Calculations on a surface W atom (bonded to 10 W, and to Ti of the adsorbate; level with the adsorbate-free surface's top heavy atom) beside the adsorbed product of the step TiCl4 → TiCl3* + Cl* on bare W(110) (coverage 0.88 per nm²) with RPBE ΔSCF on r²SCAN+rVV10 geometries (remark: its lab check passed, but had no case like this; the product may have lower forms) yield a W 4f7/2 binding energy (referenced to the Fermi level, calibrated to one measured line) of 30.95 eV and a binding energy offset of the tungsten 4f7/2 photoemission peak from the substrate's own peak of -0.44 eV.